otherwise H-passivated C(110) diamond surface, reaction NH2* → NH2(g) (desorption of a radical) at a surface C atom, a neighbouring C bears H, 1.07 nm² cell / r2SCAN+rVV10 (remark: not checked against measurements) / desorption energy: 3.00 eV
otherwise clean AlAs(001)-c(4×4)β, reaction H* → H(g) (desorption of a radical) at a surface As atom, a neighbouring As bears nothing, the dimer is the middle one of its block, 1.28 nm² cell / HSE06-D3(BJ)//r2SCAN+rVV10 (remark: not checked against measurements; includes a rearrangement of the surface; the surface rearranged as it relaxed) / desorption energy: 1.71 eV